{"formula": "Al4NiTiRu2", "sg": "P4mm, tetragonal", "xc": "DFT-HSE06", "calculated E_g [eV]": 0.00}
{"formula": "Bi4Cu2Mg2Ba3", "sg": "P-3m1, trigonal", "xc": "revTPSS", "calculated E_g [eV]": 0.00}
{"formula": "Al3Se2S", "sg": "C2/m, monoclinic", "case": "C2/m order", "xc": "DFT-HSE06", "calculated E_g [eV]": 0.00}
{"formula": "TiC", "sg": "P63/mmc", "case": "at 4 GPa", "xc": "WC", "calculated E_g [eV]": 0.00}